formula	symmetry	method	result
ZrHf2S2Te2Se2	C2/m, no. 12	r2SCAN	near-Fermi-level density of states (DOS, window half-width ≈ 0.4 eV) 0.153 states/eV per atom
CuNi3Co2	P4/mmm, no. 123	r2SCAN	near-Fermi-level density of states (DOS, window half-width ≈ 0.4 eV) 0.822 states/eV per atom; spin polarisation of the electronic states near the Fermi level -66.32 %; ω_max(Γ) of the simulation cell 290.1 cm⁻¹; highest spin magnetic moment among all atomic sites 1.991 μB
Ru	Cmcm, no. 63	TM	near-Fermi-level density of states (DOS, window half-width ≈ 0.4 eV) 0.822 states/eV per atom
AuCaSb	Amm2, no. 38	AM05	near-Fermi-level density of states (DOS, window half-width ≈ 0.4 eV) 0.322 states/eV per atom